Simulation summary

Task: estimate the DFT-r2SCAN result for boundary diffusion of Sc in hcp Ru along the (11-22)[1-100] symmetric tilt boundary (remark: this method missed its lab check).
Answer: segregation energy relative to the most stable site in bulk Ru (negative = favourable) -0.53 eV